First-principles data

At the HSE06 hybrid DFT level, ThN in P4/nmm shows a calculated band-gap energy of 0.00 eV.
According to DD-r2SCANH with spin-orbit coupling, ZnGeTeO₆ in P312 has a calculated band-gap energy of 5.19 eV.
At the HSE06 hybrid DFT level, SrCa₃O₄ in Cmmm shows a calculated band-gap energy of 5.06 eV.
When HfS2 (P-3m1) is measured, the band gap is 1.96 eV. At the r2SCAN+rVV10 level, 1T-HfS₂ shows a calculated band-gap energy of 1.33 eV.
According to HSE06+D3, In₇AlSb₈ in F4̄3m has a calculated band-gap energy of 0.84 eV.
When InGaO3 (β-Ga2O3 type, C2/m) is measured, the band gap is 3.3 eV (approximate). At the G0W0 with spin-orbit coupling level, hexagonal InGaO₃ shows a calculated band-gap energy of 3.72 eV.
According to r2SCAN meta-GGA, HgZnSiS₄ in I4̄ has a calculated band-gap energy of 2.18 eV.
According to HSE06 hybrid DFT, Sr₅Mo₂N₇ in P1̄ has a calculated band-gap energy of 2.09 eV.
According to DD-r2SCANH with spin-orbit coupling, Ca₃AlAs₃ in Pnma has a calculated band-gap energy of 1.53 eV.
Experiment gives Bi2Se3 (R-3m) a band gap of 0.27 eV (tetradymite, 298 K). At the HSE06 with spin-orbit coupling level, paraguanajuatite (Bi₂Se₃) shows a calculated band-gap energy of 0.09 eV.
According to HSE06 hybrid DFT, Ba₄Mn₃O₁₀ in Cmce has a calculated band-gap energy of 3.68 eV.
According to G0W0 with spin-orbit coupling, Tl2ThTe3 in C2/m has a calculated band-gap energy of 2.09 eV.